First-principles data

diffusion of the Al vacancy along the Σ9 (221)[1-10] symmetric tilt grain boundary in CsCl-type RuAl / r²SCAN (remark: not checked against measurements; not relaxed in its magnetic state) / migration barrier in the easiest direction minus the bulk's -0.99 eV / migration barrier in the easiest direction minus the bulk's, plus the segregation energy -2.13 eV
diffusion of the Si self-interstitial along the (101) twin boundary in MnP-type NiSi / RPBE (remark: not checked against measurements; a path might leave an antisite behind; the defect's lowest form includes an antisite, and might come apart) / migration barrier in the easiest direction minus the bulk's -0.86 eV / migration barrier in the easiest direction minus the bulk's, plus the segregation energy -3.50 eV
diffusion of the Ni self-interstitial along the metastable form of the coincidence interface of Si-terminated NiSi2(111) with N-terminated TiN(111), coincidence-site match of 7:12 surface cells, θ = 10.9°, TiN strain -2.8%, -2.8% / GGA-PBEsol (remark: the same calculation in r2SCAN missed its lab check; an idealized interface; the defect's lowest form includes an antisite, and might come apart; a path might leave an antisite behind; the clean interface may be only metastable) / migration barrier in the easiest direction minus the bulk's 0.34 eV / migration barrier in the easiest direction minus the bulk's, plus the segregation energy -1.89 eV